Computed values

compound & case & theory & remark & quadrupole coupling C_Q of ⁶⁷Zn [MHz] \\
\hline
amorphous InGaZnO4 & Zn atom (bonded to 5 O; to 6 O without the defect; 2.29 Å from the defect) at interstitial H (charge -1; as a hydroxyl; nearest metals Zn at 2.3 Å, Ga at 2.4 Å, Zn at 2.6 Å, Ga at 2.7 Å and Zn at 2.7 Å) & LAK on r2SCAN geometries & such values missed their lab check; a learned potential made the glass; the structure isn't a minimum in HSE06; it may ionize in a larger cell; metals trap two of the electrons, and in HSE06 such forms are almost never as stable as charge +1; includes a lasting rearrangement of the glass; the sign means little, as η is near 1 & -22.6 \\